{"compound": "aminosilane (CH3)3Si-N(CH3)2 on an otherwise adsorbate-free Nb(110) facet", "system": "intact molecule, surface coverage 0.81 nm^-2", "method": "vdW-DF2", "remark": "the same calculation in r2SCAN+rVV10 missed its lab check", "adsorption energy (negative if bound) [eV]": -0.56}
{"compound": "isolated-molecule (gas-phase) reaction Mo(N(CH3)2)4 + N2H4 → Mo(N(CH3)2)3(NH2NH) + HN(CH3)2", "method": "ωB97M-V//ωB97X-D3(BJ)", "remark": "this method missed its lab check on activation energies", "activation enthalpy at 298 K (from separated reactants, singlet path) [kJ/mol]": 40.5}
{"compound": "amorphous In-Zn oxide (In:Zn = 5:1)", "system": "O atom (bonded to 3 In and 1 Zn; 2.80 Å from the defect) at an O vacancy (charge 0; the missing O was bonded to 2 In and 1 Zn; nearest metals Zn at 1.7 Å, In at 2.1 Å, In at 2.5 Å, Zn at 2.7 Å and In at 3.0 Å)", "method": "LAK on r2SCAN geometries", "remark": "such values missed their lab check; a learned potential made the glass; it may ionize in a larger cell; the sign means little, as η is near 1", "quadrupole coupling C_Q of ¹⁷O [MHz]": -1.70}
{"compound": "interstitial H near the amorphous SiO2/β-Ga2O3(-201) interface", "system": "5.9 Å into the amorphous SiO2 from interface 2, bonded to 1 O at charge +1, bonded to 1 Si at charge -1, Fermi level at the VBM of β-Ga2O3, against H2 molecules", "method": "HISS", "remark": "one site in one model; its depth differs with its charge; not checked against measurements", "formation energy (charge +1) [eV]": -3.44}
{"compound": "monoclinic HfO2", "space_group": "P21/c", "system": "S on O's site next to Zr on Hf's site, charge +1, spin 1/2, on the O site with 3 Hf at a mean 2.08 Å, about C1 symmetry, nucleus: O with 1 Zr at 2.06 Å and 2 Hf at 2.10 to 2.15 Å, 3.0 Å from the atom with the most spin", "method": "HSE06", "remark": "this charge is never the stable one", "principal ¹⁷O hyperfine value (smallest in size) [MHz]": -2.24, "principal ¹⁷O hyperfine value (middle in size) [MHz]": -2.28, "principal ¹⁷O hyperfine value (largest in size) [MHz]": -13.8, "core-polarization part of the isotropic ¹⁷O hyperfine coupling [MHz]": 3.00}
{"compound": "second transition state in the aqueous cleavage of the Si-H bond of SiH(NH2)2-H (a cluster model of hydrogen-rich nitride or polysilazane) by HF", "system": "3 further explicit waters, etchant at 1 mol/L, associative path; at this point: Si-O forms and 2 H transfers", "method": "ωB97M-V/SMD//B3LYP-D4", "Si-H Wiberg bond order (bond to the leaving group)": 0.87, "intrinsic atomic orbital charge on the central Si [e]": 1.31, "intrinsic atomic orbital charge on the leaving H [e]": -0.21, "Si-O Wiberg bond order (forming bond)": 0.10}
{"compound": "gaseous RhH(CH2CHCH2)F(CO)2", "method": "ωB97X-D3(BJ)", "dipole moment [D]": 4.15}
{"compound": "short-circuited Mo(110)/wurtzite Al0.67Sc0.33N(0001)/Mo(110) capacitor", "system": "8 cation planes thick, ordered alloy with zigzag chains of the rarer cation, bcc Mo strained to fit the film, abrupt single-domain model, with 1/3 H added for each outermost cation at its top interface, at the top electrode", "method": "RPBE on r2SCAN+rVV10 geometries", "remark": "the same calculation in r2SCAN+rVV10 missed its lab check; includes any change in the interface's bonding", "change in the electron barrier on polarization switching (pointing away from the electrode minus toward it) [eV]": -0.29}
{"compound": "aqueous-phase oxidation of the Si-Si bond of SiH3-SiH3 (Si cluster model) by H2O2", "system": "4 additional explicit water molecules, 1 M etchant, stepwise oxidation, alternative to the lowest pathway found", "method": "ωB97M-V/C-PCM//B3LYP-D4", "remark": "this method missed its lab check", "Gibbs energy barrier at 25 °C (largest rise from the reactants or any minimum reached first) [kJ/mol]": 134.6}
{"compound": "cobalt segregated at the Mo(110)∥Si-terminated 3C-SiC(111) coincidence interface", "system": "1 solute per 0.84 nm², 6:5 surface unit cell match, twist angle 19.5°, SiC strain 2.3% and 0.2%", "method": "RPBE", "remark": "the same calculation in r2SCAN missed its lab check; an idealized interface, with no sites tried inside the SiC; includes a transfer of charge that parted faces wouldn't have", "Rice-Wang change in the work of separation per solute atom (negative if embrittling) (solute on the SiC fracture surface) [eV]": -0.03}
{"compound": "amorphous Ga-Zn oxide (Ga:Zn = 1:5)", "system": "Zn atom (with a share of the trapped electrons; neighbours O at 2.03, 2.08 and 2.10 Å; nearest metal Zn at 2.44 Å; 1.54 Å from the defect) at an O vacancy (charge 0; the missing O was bonded to 4 Zn; nearest metals Zn at 1.5 Å, Zn at 1.7 Å, Zn at 2.4 Å, Zn at 2.9 Å and Zn at 3.0 Å)", "method": "LAK ΔSCF on r2SCAN geometries", "remark": "not checked against measurements; a learned potential made the glass; includes a lasting rearrangement of the glass", "core-level Zn 2p binding-energy shift (relative to its element's mean in the defect-free film) [eV]": -0.24}
{"compound": "polar orthorhombic (Pca21) Hf0.5Zr0.5O2 with Sn on 6.25% of the cation sites", "system": "clamped to the polar phase's (111) plane at +2% biaxial strain, in its own lowest orientation, one quasi-random Hf15Zr15Sn2O64 cell", "method": "LDA", "remark": "not checked against measurements", "shortest edge of the pseudocubic cell [Å]": 5.033, "middle edge of the pseudocubic cell [Å]": 5.046, "longest edge of the pseudocubic cell [Å]": 5.254}
{"compound": "the gas-phase ion-pair formation e⁻ + SbCl3(py) → SbCl2(py)⁺ + Cl⁻ + e⁻", "system": "py: pyridine", "method": "r2SCAN-D4//ωB97X-D3(BJ)", "remark": "not checked against measurements", "thermochemical threshold energy at 0 K [eV]": 5.88}
{"compound": "aqueous peracetic acid with HF oxidizing the Ge-Ge bond of the germanium model cluster GeH2(GeH3)-GeH3", "system": "1 mol dm⁻³ preassociated etchant, 3 further water molecules treated explicitly, oxidation in one elementary step", "method": "r2SCAN-D4/SMD//B3LYP-D4", "remark": "this method missed its lab check", "Gibbs energy of the reactant complex relative to the separated reactants (25 °C) [kJ/mol]": 23.5}
{"compound": "theta-Al2O3 (010) slab model (space group C2/m, 10 cation layers, no substrate)", "system": "top and bottom surfaces each with 3 H2O added per 64 Å², Miller indices of the 11.8 × 2.9 × 5.6 Å cell", "method": "one-shot HSE06 on r2SCAN+rVV10 orbitals and geometries", "remark": "not checked against measurements; sensitive to the arrangement of H; the k-mesh can miss a band edge", "ionisation energy (mean of both faces) [eV]": 8.25, "electron affinity (mean of both faces) [eV]": 2.19, "calculated band gap (counting any surface states) [eV]": 6.05}
{"compound": "initially bare Ru(0001), after adsorbing 7.9 I per nm²", "system": "removal of one surface atom as RuI(g), 0.76 nm² cell", "method": "r2SCAN+rVV10", "remark": "not checked against measurements; an upper bound", "removal energy (at the easiest site found, with any ligands taken from the surface) [eV]": 6.09}
{"compound": "amorphous indium-gallium oxide (1:5 In:Ga)", "system": "Ga atom (bonded to 4 O; 2.66 Å from the defect) at an O vacancy holding one H (charge +1; as H on metal; the missing O was bonded to 4 Ga; nearest metals Ga at 1.9 Å, Ga at 2.1 Å, Ga at 2.5 Å, Ga at 2.7 Å and Ga at 3.0 Å)", "method": "HSE06 on r2SCAN geometries", "remark": "such values missed their lab check; a learned potential made the glass; the structure isn't a minimum in HSE06; includes a lasting rearrangement of the glass", "quadrupole coupling C_Q of ⁷¹Ga [MHz]": -13.3}
{"compound": "rutile TiO2", "space_group": "No. 136", "system": "Tc_Ti, total spin moment of 0 μB in the +3 charge state and 1 μB in the +2 charge state", "method": "r2SCAN", "remark": "depends on the cell's size; such values missed their lab check", "emission width at 0 K (electron capture at charge +3) [eV]": 0.53}
{"compound": "wurtzite AlN with Y on 33.3% of the cation sites", "system": "(0001) film at +3% biaxial strain, one quasi-random Al32Y16N48 cell, uniform polarization reversal through the layered hexagonal structure", "method": "r2SCAN+rVV10", "remark": "this method missed its lab check; real films switch at far lower fields", "intrinsic coercive field from the path's steepest slope (forward) [MV/cm]": 19.8, "intrinsic coercive field from the path's steepest slope (backward) [MV/cm]": 20.2}
{"compound": "InP", "system": "V_P–Si_In center, energetically preferred configuration in each charge state", "method": "HSE06", "remark": "a charge isn't stable at this strain", "change in formation energy at a hydrostatic volume change of +1.5% (charge +1, Fermi level at the valence band top) [meV]": 130, "change in formation energy at +2% biaxial strain in the (001) plane in the most favourable orientation (charge +1, Fermi level at the valence band top) [meV]": 222}
{"compound": "HfSSe-on-GaSe bilayer, AbbA AcB stacked, with the HfSSe layer ordered S-Hf-Se upward", "system": "stacking sequence read from the bottom up, capital letters denote anions, lattice-matched by strain", "method": "optB86b-vdW", "remark": "not checked against measurements; sensitive to the choice of valence shells", "energy relative to AbbA BaC stacking [meV per unit cell]": 59.52, "interlayer spacing between the facing atomic planes [Å]": 3.658}
{"compound": "HF + Si(OH)2(OSiH3)(CH2NH2) → SiF(OH)2(CH2NH2) + SiH3(OH) (in water)", "system": "un-ionized molecules at 1 M in pure water, without explicit solvation", "method": "ωB97M-V/C-PCM//B3LYP-D4", "remark": "checked against only a few measurements", "Gibbs energy of reaction at 25 °C [kJ/mol]": -27.1}
{"compound": "O vacancy near the interface of amorphous Al2O3 on single-layer WSe2", "system": "interface 1, depth 3.2 Å into a-Al2O3, 4 aluminum neighbors", "method": "r2SCAN+rVV10", "remark": "one site in one model; shallow levels aren't counted; includes a wider rearrangement of the stack; the defect moves or rebonds away from this site; a lower structure may be missing", "stable charge with the Fermi level at the VBM of monolayer WSe2 [e]": 2, "stable charge with the Fermi level at the CBM of monolayer WSe2 [e]": 1}
{"compound": "amorphous InGaZnO_x (In/Ga/Zn molar ratio 5/1/6)", "system": "O atom (neighbours Ga at 2.00 Å (which has 5 O), Zn at 2.01 Å (4 O), In at 2.06 Å (4 O), Zn at 2.06 Å (4 O); 1.72 Å from the defect) at an O vacancy (charge +2; the missing O was bonded to 2 In and 2 Zn; nearest metals Zn at 2.2 Å, In at 2.2 Å, Zn at 2.6 Å, In at 2.6 Å and Ga at 3.3 Å)", "method": "HSE06 on r2SCAN geometries", "remark": "such values missed their lab check; a learned potential made the glass; the sign means little, as η is near 1", "quadrupole coupling C_Q of ¹⁷O [MHz]": 2.29, "field-gradient asymmetry η": 0.98}